First-principles data

Within HSE06 hybrid DFT, substitutional W on an Ga site near the amorphous SiO2/amorphous InGaZnO4 interface (6.1 Å deep in a-InGaZnO4, measured from interface 1) (remark: one site in one model; one charge is only metastable; the glass itself may hold the carrier; includes a wider rearrangement of the stack; an unsure charge correction; this method missed its lab check) is found to have a +3/+2 trap level above the valence band edge of amorphous InGaZnO4 of 2.70 eV.